Computed values

compound & space group & case & theory & remark & result \\
\hline
Al-terminated D022 Al3Hf(001) with a flat, clean surface & - & 1×1 lateral periodicity & r2SCAN + Boltzmann transport & this method missed its lab check on pure metals & diffuseness 1 - p of electron scattering (share of drift momentum lost, 0 if specular) 0.229; added resistivity times thickness per surface of a thick film 5.93 μΩ cm nm; diffuseness 1 - p of electron scattering (share of drift momentum lost, 0 if specular) (before relaxation) 0.216; added resistivity times thickness per surface of a thick film (if it were fully diffuse) 25.89 μΩ cm nm \\
gaseous [LiI]2 & - & name: lithium iodide dimer & binary-encounter-Bethe (BEB) theory on Hartree-Fock orbitals with an ωB97M-V threshold & not checked against measurements & total electron-impact ionization cross section at 70 eV 14.1 Å²; total electron-impact ionization cross section at 100 eV 12.6 Å²; total electron-impact ionization cross section at 200 eV 8.93 Å²; total electron-impact ionization cross section at 500 eV 4.83 Å²; total electron-impact ionization cross section at 1000 eV 2.83 Å² \\
fluorinated (-111) facet of m-HfO2 carrying 18.3 F per square nanometre & - & reaction Hf* + CH3CN(g) → Hf(CH3CN)* at a top Hf atom (originally bonded to already come out onto the surface, 6.3 Å from its site, and has 6 F), rebuilt surface structure, A_cell = 1.31 nm² & r2SCAN+rVV10 & not checked against measurements; the surface has many rebuilt forms, and lower ones may exist; the surface is metastable, as it has a lower form & reaction energy of the ligand's uptake -1.37 eV \\
isolated neutral O–Ti diatomic system & - & head-on approach along the lowest potential curve found, at the stated c.m. energy & scalar-relativistic CCSD(T) & not checked against measurements & distance of closest approach (at 1 eV) 1.210 Å; distance of closest approach (at 3 eV) 1.173 Å; distance of closest approach (at 10 eV) 1.078 Å; distance of closest approach (at 30 eV) 0.927 Å; distance of closest approach (at 100 eV) 0.732 Å; distance of closest approach (at 300 eV) 0.557 Å \\
Sn(NMe2)4 adsorbed on bare Si(100), with buckled dimers (p(2×2)) & - & intact molecule, surface coverage 0.85 nm^-2 & r2SCAN+rVV10 & this method missed its lab check; at best metastable, as a reacted form is lower in r2SCAN+rVV10 & adsorption energy (negative if bound) -2.04 eV \\
gaseous V(OiPr)2⁺ & - & triplet, cation of: diisopropoxovanadium & ωB97X-D3(BJ) & - & V-O distance (center to ligand) 1.711 Å; O-V-O angle 176 degrees \\
crystalline SiO2 in the α-cristobalite form, (101) face, with 4.9 F atoms/nm² & - & reaction Si* + F* + HI(g) → SiI* + HF(g) at a top Si atom (originally bonded to 3 O and 1 F), 1.63 nm² surface cell & HSE06-D3(BJ)//r2SCAN+rVV10 & not checked against measurements & reaction energy of the ligand's uptake 0.53 eV \\
O interstitial in 1:3:6 (In:Ga:Zn) amorphous In-Ga-Zn oxide & - & at a site where it rests at charge 0 as a peroxide ion, with O bonded to Ga at 1.92 Å, Zn at 2.13 Å, Zn at 2.19 Å, and O bonded to Zn at 2.08 Å, Ga at 2.08 Å & HISS & a learned potential made the glass; not checked against measurements, and a related check on crystals missed; a single hole may be bound too weakly; one site in one model; a lower form of another sort isn't counted & transition level below conduction band (0/-1) 1.18 eV; transition level above valence band (0/-1) 2.31 eV \\
amorphous Al2O3 with 7.2 OH/nm² & - & reaction [C5H7O2]* + Ru(EtCp)2 → EtCp* + [C5H7O2]Ru(EtCp)* (Ru(EtCp)2 = bis(ethylcyclopentadienyl)ruthenium) at a full inhibitor layer of acetylacetone (enol) (bound by Hacac + OH* → C5H7O2* + H2O; 3.6 per nm²), less one molecule per cell,, 1.11 nm² supercell & HSE06-D3(BJ)//r2SCAN+rVV10 & not checked against measurements; from a constrained structure, not a true saddle; one patch of a glass that a learned potential made; the slab has a lower form & transition-state energy (relative to the separated reactants) 5.71 eV; activation barrier (from the adsorbed state) 6.48 eV \\
wurtzite AlN with Y on 16.7% of the cation sites & - & (0001) film at -3% biaxial strain, one quasi-random Al40Y8N48 cell, uniform polarization reversal through the layered hexagonal structure & GGA-PBEsol & - & spontaneous polarization (half the charge switched along c) 135.8 μC/cm² \\
amorphous oxide with a metal composition of In:Ga:Zn = 5:1:3 & - & O atom (bonded to 2 In, 1 Ga and 1 Zn; 2.71 Å from the defect) at an O vacancy holding two H (charge 0; as two H on metals; the missing O was bonded to 2 In and 1 Zn; nearest metals In at 2.1 Å, In at 2.1 Å, Zn at 2.2 Å, In at 3.2 Å and Zn at 3.2 Å) & r²SCAN & not checked against measurements; a learned potential made the glass; with the core hole its sign may differ & initial-state O 1s binding-energy shift (relative to its element's mean in the defect-free film) 0.66 eV; initial-state O 1s binding-energy shift (relative to the same atom without the defect) -0.52 eV \\
RuSi & #221 & cleavage along the (100) plane, stepped cleavage surface, 4.12 Å × 4.12 Å surface cell & RPBE on rescaled r2SCAN geometries & not checked against measurements; may be of another magnetic state & relaxed work of separation (both faces together, for the lowest structure found in r2SCAN) 3.24 J/m² \\
non-crystalline Ga-Zn oxide of metal composition Ga:Zn = 2:1 & - & 11 non-hydroxyl O atoms (those within 4 Å of the defect) at interstitial H (charge +1; as a hydroxyl; nearest metals Zn at 2.2 Å, Zn at 2.4 Å, Zn at 2.5 Å, Ga at 2.7 Å and Zn at 2.9 Å) & r²SCAN & not checked against measurements; a learned potential made the glass; without the cell's charged background, about 0.2 eV higher per unit of positive charge & mean initial-state O 1s binding-energy shift (relative to the same atoms without the defect) 0.20 eV \\
Cp_ad → CHCHCHCHCH_ad reaction on the (111) face of Ir & - & - & harmonic transition-state theory on r2SCAN+rVV10//rev-vdW-DF2 & the same calculation in rev-vdW-DF2 missed its lab check on barriers & log10 of the forward rate constant in s⁻¹ (200 °C) 1.3; log10 of the forward rate constant in s⁻¹ (300 °C) 3.4; log10 of the forward rate constant in s⁻¹ (400 °C) 4.8; log10 of the backward rate constant in s⁻¹ (300 °C) 3.7 \\
H_i near the a-Al2O3/a-SiO2 interface & - & on the a-SiO2 side, 0.3 Å from interface 2, bonds: 1 O at charge +1, 1 Al at charge -1 & r²SCAN & one site in one model; the same calculation in HSE06 missed its lab check & transition level above valence band of amorphous Al2O3 (+1/-1) 3.03 eV \\
Gd-doped wurtzite AlN with Gd on 8.33% of cation sites & - & (0001) epitaxial film, +1% biaxial strain, alloy modeled by one Al44Gd4N48 SQS & r2SCAN+rVV10 & this method missed its lab check & electromechanical coupling kt² 10.1 % \\
bare (110) face of tungsten & - & reaction APTES → Si(OEt)2(C3H8N)* + OEt* (APTES = (3-aminopropyl)triethoxysilane), 1.13 nm² supercell & rev-vdW-DF2//r2SCAN+rVV10 & r2SCAN+rVV10 missed its lab check on barriers & transition-state energy (relative to the separated reactants) -2.60 eV; largest barrier from a minimum on the path itself 0.17 eV \\
amorphous oxide with a metal composition of In:Ga:Zn = 3:1:2 & - & O atom (bonded to 3 In; 2.84 Å from the defect) at an O vacancy holding one H (charge +1; as H on metal; the missing O was bonded to 2 In, 1 Ga and 1 Zn; nearest metals Zn at 1.8 Å, In at 2.0 Å, In at 2.1 Å, Ga at 2.8 Å and Ga at 3.5 Å) & LAK on r2SCAN geometries & such values missed their lab check; a learned potential made the glass & quadrupole coupling C_Q of ¹⁷O 4.48 MHz \\
one Ta atom on free-standing monolayer 1H-NbS2 with one S vacancy in the upper face & - & - & r2SCAN+rVV10 on rev-vdW-DF2 geometries & not checked against measurements; from below, a trap on the path costs more to leave; noisy, as this method makes the sheet falsely magnetic & barrier to pass through the sheet from where it lands (from above) 1.45 eV; barrier to pass through the sheet from where it lands (from below) 1.67 eV \\
aqueous [Ge(HO2)2(OH)4]²⁻ & - & octahedral, singlet, ligand bound by 2 O, protonated at O ×2; ligand, in any protonation state: peroxide & ωB97M-V/SMD//B3LYP-D4 with no outer waters & - & intrinsic atomic orbital charge on Ge 1.63 e; mean intrinsic atomic orbital charge per HO2 ligand -0.71 e; mean intrinsic atomic orbital charge per hydroxide ligand -0.55 e; intrinsic atomic orbital charge on the most positive H 0.382 e \\
tetragonal (P42/nmc) HfO2:Sc with Sc at a cation-site fraction of 6.25% and compensating V_O at an O-site fraction of 1.56% & - & coherent with the (111) plane of the polar phase at +3% biaxial strain, in its own most stable orientation, one SQS supercell (Hf30Sc2O63) & r²SCAN & not checked against measurements; the tetragonal cell is distorted, and is tetragonal only on average & shortest edge of the pseudocubic cell 5.105 Å; middle edge of the pseudocubic cell 5.114 Å; longest edge of the pseudocubic cell 5.243 Å \\
GeSi3 & P-4m2 & Fe on Ge's site, an ordered alloy & r2SCAN with HSE06 band edges & such peaks were too low in GaN; this method missed its lab check on levels & emission peak if radiative (hole capture at charge -1) 0.55 eV \\
the gas-phase dissociative ionization e⁻ + Ni(CO)2(SMe2) → Ni(CO)(SMe2) + CO⁺ + 2 e⁻ & - & - & ωB97M-V//ωB97X-D3(BJ) & not checked against measurements & thermochemical threshold energy at 0 K 15.51 eV \\
gaseous SbH2(NHMe) & - & name: dihydrido(methylamido)antimony & r2SCAN-D4//ωB97X-D3(BJ) & not checked against measurements & vertical ionization energy 8.66 eV; adiabatic ionization energy 7.82 eV \\
free-standing monolayer h-BN with a 21.8° tilt boundary of pentagons and heptagons, with B-B bonds & - & 96-atom supercell of the sheet & r2SCAN+rVV10 & the cell has a second, opposite boundary & highest filled level relative to the vacuum (upper face) -5.38 eV; lowest empty level relative to the vacuum (upper face) -2.06 eV \\
La-doped wurtzite Al0.67Sc0.33N with La on 16.7% of cation sites & - & (0001) epitaxial film, 0% biaxial strain, alloy modeled by one Al24Sc16La8N48 SQS & r2SCAN+rVV10 & - & effective coordination number of N 3.4; mean bond length of N 1.990 Å \\
IrAl & #221 & freestanding (100) thin film (t = 0.75 nm), 5 atomic layers, Al-terminated on both sides, T = 300 K, transport along [010] & PBEsol + non-self-consistent spin-orbit coupling on rescaled r2SCAN geometries & not checked against measurements; run without spin, though it may be magnetic & ballistic conductance per width 6.75 G₀/nm; ballistic conductance per cross-sectional area 0.700 ×10¹⁵ S/m²; ratio to the bulk's ballistic conductance per area 2.15; ratio to the bulk's conductivity (at the same constant relaxation time) 1.11 \\
gas-phase reaction BiEt → Bi + Et & - & - & a collision-limit estimate on ωB97M(2)//PBE0-D3(BJ) & not checked against measurements & log10 of an upper bound on the high-pressure rate constant in s⁻¹ (200 °C) -0.6; log10 of an upper bound on the high-pressure rate constant in s⁻¹ (300 °C) 2.4; log10 of an upper bound on the high-pressure rate constant in s⁻¹ (400 °C) 4.5 \\
V_O defect in amorphous In-Ga-Zn oxide, In/Ga/Zn = 1/1/2 & - & 162-atom cell, configuration 1, Fermi energy at the conduction band edge, ½O2 reference & HISS & a learned potential made the glass; not checked against measurements; corrected for the glass's own relaxation & lowest formation energy plus long-range migration barrier (charge +2) 4.96 eV \\
AlHI2(ads) → AlI2(ads) + H(ads) on Al3Sc(111) with mixed Al/Sc termination & - & - & rev-vdW-DF2 & this method missed its lab check & activation barrier from the adsorbed reactant 0.31 eV; energy of the transition state relative to the gas-phase reactant -1.93 eV \\
C & #227 & struck C lattice atom, PKA coordinated by 4 C, 184-atom supercell, 0 K, recoil direction [-1 -0.48 0.9], 16° from the direction to a bonded neighbor, impact parameter 0.4 Å with the C atom 1.5 Å ahead, single trajectory, PKA energy 56.3 eV & r2SCAN molecular dynamics & - & distance of the struck atom from its site (at 270.8 fs) 1.95 Å \\
cassiterite (SnO2) & - & Ni at the Sn position (Ni_Sn) & r2SCAN with HSE06 band edges & less sure for a partly filled d or f shell; a charge may not be stable; the host's gap may be too narrow; this method missed its lab check & transition level above valence band (-1/-2) 2.57 eV; transition level below conduction band (-1/-2) 0.28 eV \\